Calculated properties

Q: What does r2SCAN with HSE06 band edges give for As_Al in Al8 As7 Sb1 (F4̄3m) (atomic position 16e: 0.13, 0.13, 0.13)?
A: The transition level above valence band (+2/+1) is 0.44 eV, the transition level below conduction band (+2/+1) is 1.22 eV, the transition level above valence band (+1/0) is 0.88 eV and the transition level below conduction band (+1/0) is 0.77 eV.

Task: estimate the r2SCAN with HSE06 band edges result for Ga vacancy in wolframite-type GaTaO4 (P2/c).
Answer: transition level above valence band (-1/-3) 1.45 eV and transition level below conduction band (-1/-3) 3.69 eV

Task: estimate the DD-RSH-CAM result for Li on Cd's site in CdCN2 (R-3m).
Answer: transition level above valence band (0/-1) 0.09 eV and transition level below conduction band (0/-1) 4.48 eV

Task: estimate the DFT-HSE06 result for interstitial N next to interstitial N in 4H-SiC (P63mc).
Answer: transition level above valence band (0/-2) 2.78 eV and transition level below conduction band (0/-2) 0.36 eV